First-principles data

Compound	System	Functional	Remark	Quadrupole coupling C_Q of ¹⁷O [MHz]
a-InGaZnO4 model prepared by cooling at 270 K/ps	O atom (bonded to 3 In and 1 Zn; 3.86 Å from the defect) at interstitial H (charge +1; as a hydroxyl; nearest metals Zn at 2.4 Å, Zn at 2.5 Å, Ga at 2.6 Å, In at 2.8 Å and Zn at 2.8 Å)	LAK on r2SCAN geometries	such values missed their lab check; a learned potential made the glass; includes a lasting rearrangement of the glass	2.16